First-principles data

Sr3Hf2O7 [Cmc21]
functional: r²SCAN
bulk modulus: 143 GPa